First-principles data

Compound & Space group & Method & Magnetic moment per atom [μB per atom] \\
\hline
Ca3Te2Se & P-3m1, no. 164 & r2SCAN+rVV10 & 0.00 \\
AuLi3 & Fm-3m, no. 225 & r2SCAN+rVV10 & 0.00 \\
Pt4La2B & C2/m, no. 12 & r2SCAN & 0.00 \\
Ga6Co7Zr4 & Im-3m, no. 229 & r2SCAN & 0.00 \\
fluorite-type Al2Pt & - & r2SCANh & 0.00 \\
Mn2TiB4 & Immm, no. 71 & r2SCAN & 0.66 \\
Ga4SiC4 & P63mc & r2SCAN+rVV10 & 0.00 \\
Au2Ba5O8 & I4/mmm, no. 139 & r2SCAN+rVV10 & 0.00 \\
Fe6VGe & R-3m, no. 166 & r2SCAN & 1.67 \\
AgCu2Y2 & Cmmm, no. 65 & r2SCAN & 0.00 \\
V3CrIr4 & Cmmm & r2SCAN & 0.03 \\
Cu2NiO4 & C2/c & r2SCAN & 0.00 \\